TiNbWAl [P4mm], (110)-oriented surface, 4.6 Å thick film by TM => density of states within about 0.2 eV of the Fermi energy 1.172 states/eV per atom
MoInO4 [I41md] by BEEF-vdW (remark: doubtful: it includes the strain energy of another functional's geometry) => ΔEf -1.72 eV atom⁻¹
Hf4Ir3Cu [Pmm2], substitutional Zn impurity at the Cu site, sublattice concentration 1/4 by r2SCAN+rVV10 => density of states within about 0.4 eV of the Fermi energy 0.574 states/eV per atom
IrRh6Zn [P4/mmm], substitutional Cu impurity at the Rh site (next to 4 Ir and 8 Rh), sublattice concentration 1/24 by r2SCAN => density of states within about 0.4 eV of the Fermi energy 0.947 states/eV per atom
Co5Ni3Ag2 [P3m1], Cd substituting for Ag (next to 6 Ag, 3 Co and 3 Ni), 25% Cd by optB86b-vdW => density of states within about 0.4 eV of the Fermi energy 1.031 states/eV per atom, DOS spin polarization near EF -63.04 %, cell spin magnetic moment 20.37 μB, maximum local spin moment 1.707 μB
Ge [P43212], Mg substituting for Ge (site 1 of 2), 1 in 48 by r2SCAN => calculated largest energy gap near the Fermi level 0.217 eV, calculated E_LUMO − E_HOMO 0.000 eV
InAlNSb [P3m1], neutral Sb on the In site (3-fold site), 32-atom supercell, referenced to the pure elements by r2SCAN => defect formation enthalpy ΔHf 1.68 eV
Hf5Co4Zn [P4/mmm], (110)-oriented surface, 4.4 Å thick film by r2SCAN => density of states within about 0.2 eV of the Fermi energy 0.635 states/eV per atom, DOS spin polarization near EF -5.93 %, maximum local spin moment 0.956 μB
tetragonal SrMoO4, substitutional Sc impurity at the Mo site, sublattice concentration 1/4 by AM05 (remark: doubtful: it includes the strain energy of another functional's geometry) => substitutional energy 4.99 eV
HfIrCoAl [F-43m] by optB86b-vdW => density of states within about 0.2 eV of the Fermi energy 0.398 states/eV per atom, mean Fermi velocity ⟨vF⟩ 3.739 10⁵ m/s, DOS spin polarization near EF 43.08 %, maximum local spin moment 0.907 μB
TiMnPtAl [F-43m] by r2SCAN+rVV10 => volume 13.5 Å³/atom
MgAuAg3 [C2/c] by r2SCAN => density of states within about 0.4 eV of the Fermi energy 0.260 states/eV per atom
Li2PtBr6 [P-31m] by HSE12s => calculated minimum direct band gap 3.052 eV, directionally averaged hole effective mass (harmonic mean) 1.969 m_e
MgZn3Te4 [P3m1], (11-20) surface, 4.3 Å film by GAM (remark: doubtful: it includes the strain energy of another functional's geometry) => surface energy per unit area 0.13 J/m²
BaAg2BiAs [P4/nmm], (100)-oriented surface, 9.4 Å thick film by HSE06 => work function Φ 3.75 eV
TlCuSe [P4/nmm], neutral Cu vacancy, 24-atom cell, from the pure elements by HSE06 (remark: doubtful: it includes the strain energy of another functional's geometry) => defect formation enthalpy ΔHf 0.65 eV